Computed values

Task: estimate the r2SCAN result for the lanthanum tin germanide LaSnGe2 (space group P4/mmm).
Answer: mean Bader charge on lanthanum atoms 1.38 e, mean Bader charge on tin atoms -0.19 e and mean Bader charge on germanium atoms -0.60 e

Task: estimate the r2SCAN result for Sc4CoZn (space group F-43m).
Answer: mean Bader charge on scandium atoms 1.14 e, mean Bader charge on cobalt atoms -2.71 e and mean Bader charge on zinc atoms -1.55 e